First-principles data

Calculations on Pt impurity in hexagonal NbN (space group P-6m2) (chemical-potential range limited by precipitation of the pure elements or by vacancies forming spontaneously, without other compounds as competing phases) with r²SCAN (remark: this method missed its lab check) yield an equilibrium activation energy for diffusion by the Nb vacancy mechanism, relative to its most stable site (Nb-rich limit) of 5.81 eV, an activation energy for N-vacancy-mediated diffusion at equilibrium under Nb-rich conditions, referenced to the most stable site of 6.78 eV, an activation energy for Nb-vacancy-mediated diffusion at equilibrium under N-rich conditions, referenced to the most stable site of 3.16 eV and an equilibrium activation energy for diffusion by the N vacancy mechanism, relative to its most stable site (N-rich limit) of 14.75 eV.

Calculations on dissolved Mo in Nb4N3 (space group I4/mmm) (rich limits set by the pure elements or spontaneous vacancies, ignoring other compounds) with r²SCAN (remark: this method missed its lab check) yield an equilibrium activation energy for diffusion by the Nb vacancy mechanism, relative to its most stable site (Nb-rich limit) of 5.16 eV and an activation energy for Nb-vacancy-mediated diffusion at equilibrium under N-rich conditions, referenced to the most stable site of 3.53 eV.

With r²SCAN, we obtain for Cd impurity in cubic NbC (space group Fm-3m) (chemical-potential range limited by precipitation of the pure elements or by vacancies forming spontaneously, without other compounds as competing phases) (remark: this method missed its lab check; this route is in doubt) an equilibrium activation energy for diffusion by the Nb vacancy mechanism, relative to its most stable site (Nb-rich limit) of 6.75 eV, an activation energy for C-vacancy-mediated diffusion at equilibrium under Nb-rich conditions, referenced to the most stable site of 5.12 eV, an activation energy for Nb-vacancy-mediated diffusion at equilibrium under C-rich conditions, referenced to the most stable site of 6.69 eV and an equilibrium activation energy for diffusion by the C vacancy mechanism, relative to its most stable site (C-rich limit) of 5.31 eV.